Simulation summary

compound	symmetry	system	method	result
tetragonal Si<sub>2</sub>N	P4<sub>2</sub>/mnm	-	r2SCAN+SOC	density of electronic states g(E) within roughly 0.2 eV on either side of the Fermi level 0.241 states/eV per atom
tetragonal Hf<sub>2</sub>Pd	I4/mmm	-	r2SCAN	density of electronic states g(E) within roughly 0.2 eV on either side of the Fermi level 0.591 states/eV per atom; mean magnitude of the group velocity on the Fermi surface 4.990 10⁵ m/s; Drude ħω_p (rms average over x, y and z) 4.766 eV; ω<sub>p</sub> (basal plane) 4.832 eV; free-carrier plasma energy in the c direction 4.633 eV; directionally averaged resistivity–mean free path product 12.12 10⁻¹⁶ Ω m²
Hf2MoNbN4	I-4m2	-	r2SCAN+rVV10+SOC	density of electronic states g(E) within roughly 0.2 eV on either side of the Fermi level 0.517 states/eV per atom
beta-cobalt aluminide	-	under uniaxial strain of +2% in the [001] direction, other dimensions fixed	LDA	density of electronic states g(E) within roughly 0.2 eV on either side of the Fermi level 0.437 states/eV per atom
MoP	P-6m2	-	PW91	density of electronic states g(E) within roughly 0.2 eV on either side of the Fermi level 0.408 states/eV per atom; mean magnitude of the group velocity on the Fermi surface 5.971 10⁵ m/s
cubic ordered Mg<sub>0.5</sub>Cd<sub>0.5</sub>Ag	Fm-3m	in the MgAg<sub>2</sub>Zn lattice	rSCAN	density of electronic states g(E) within roughly 0.2 eV on either side of the Fermi level 0.239 states/eV per atom; mean magnitude of the group velocity on the Fermi surface 14.51 10⁵ m/s
CsCl-type LiAg	-	-	LDA	density of electronic states g(E) within roughly 0.2 eV on either side of the Fermi level 0.293 states/eV per atom
TaRuAl2	I-4m2	-	r2SCAN	density of electronic states g(E) within roughly 0.2 eV on either side of the Fermi level 0.413 states/eV per atom; mean magnitude of the group velocity on the Fermi surface 4.776 10⁵ m/s; Drude ħω_p (rms average over x, y and z) 4.336 eV; ω<sub>p</sub> (basal plane) 3.055 eV; free-carrier plasma energy in the c direction 6.144 eV; directionally averaged resistivity–mean free path product 13.98 10⁻¹⁶ Ω m²